First-principles data

crystal  space group  case  theory  remark  thermoelectric power at 600 K and a carrier density of 1e+18 cm⁻³ [uV/K]  thermoelectric power at 600 K and a carrier density of 1e+19 cm⁻³ [uV/K]  thermoelectric power at 600 K and a carrier density of 1e+20 cm⁻³ [uV/K]  thermoelectric power at 600 K and a carrier density of 1e+21 cm⁻³ [uV/K]
GeTe2  I-42d  holes  r2SCAN+SOC  The undoped crystal's own electrons and holes change the coefficient by 10 μV/K or more up to 10¹⁹ per cm³ at 600 K and up to 10²⁰ at 900 K, and the second set's often at heavier doping and lower temperature too. Those values, of which some even have their sign reversed, hang on the gap, and on giving electrons and holes the same relaxation time. r2SCAN usually makes a gap too narrow. HSE06 gives these bands a gap of 0.61 eV  23  256  173  85
AgGaTeS  No. 9  hole carriers  HSE06+SOC  -  545  352  198  111
Rb2TiF6  No. 186  electron carriers  r2SCAN+SOC  The electrons are so heavy that they may hop rather than move in bands, which the calculation assumes  -910  -712  -514  -313
Sr2Cu2ZrS5  C2/m  electrons  r2SCAN+SOC  The undoped crystal's own electrons and holes change the coefficient by 10 μV/K or more up to 10¹⁹ per cm³ at 600 K and up to 10²⁰ at 900 K, and the second set's often at heavier doping and lower temperature too. Those values hang on the gap, and on giving electrons and holes the same relaxation time. r2SCAN usually makes a gap too narrow. HSE06 gives these bands a gap of 0.91 eV  -123  -284  -195  -61
ZnTi(SO4)3  No. 161  hole carriers  HSE06+SOC  The holes are so heavy that they may hop rather than move in bands, which the calculation assumes  858  659  461  262
SrAlGeF  No. 129  hole carriers  r2SCAN+SOC  The undoped crystal's own electrons and holes change the coefficient by 10 μV/K or more up to 10²⁰ per cm³ at 300 K, up to 10²⁰ at 600 K and up to 10²¹ at 900 K, and the second set's often at heavier doping and lower temperature too. Those values hang on the overlap, and on giving electrons and holes the same relaxation time. r2SCAN can close a real gap. HSE06 gives these bands no gap  53  56  80  70
Li2MgSi  No. 215  hole carriers  HSE06+SOC  -  338  446  261  88
Mg2Ta2O7  P-1  electrons  HSE06+SOC  -  -715  -518  -324  -152